Calculated properties

TaBiCaBaO6 in Cm
functional: PBEsol
frequency of the lowest Γ-point optical mode (negative values denote imaginary frequencies): -58.50 cm^-1
direction-averaged optical dielectric constant: 5.582
long-wavelength refractive index n_∞ averaged over polarisation directions: 2.362